Computed values

## HgZnSeS (No. 9)
MS-B86bl results
remark: doubtful: it includes the strain energy of another functional's geometry
energy of mixing from HgZnS2 and HgZnSe2 in the I-42d structure: 4.006 meV/atom